Compound & Space group & System & Functional & Remark & ⁶⁷Zn A-tensor principal value closest to zero [MHz] & Intermediate-magnitude principal value of the ⁶⁷Zn hyperfine tensor [MHz] & ⁶⁷Zn HFC tensor eigenvalue of greatest magnitude [MHz] \\
\hline
zincite (zinc monoxide) & - & vacancy on the Zn sublattice, charge -1, spin 1/2, about Cs symmetry, nucleus: Zn with 4 O at 1.96 to 1.98 Å, 3.56 Å from the atom with the most spin & DFT-HSE06 & the isotropic part lacks core polarization & -1.61 & -1.78 & -2.00 \\
monoclinic indium gallium zinc oxide (InGaZnO$_{4}$) & P2/m & Ga–Zn defect pair (Ga$_\text{Zn}$–Zn$_\text{Ga}$), Ga and Zn ordered in rows, charge +1, spin 1/2, about C1 symmetry, nucleus: Zn with 4 O at 1.93 to 2.05 Å, part of the defect, 2.49 Å from the atom with the most spin & DFT-HSE06 & the isotropic part lacks core polarization & -19.9 & -25.8 & -28.0 \\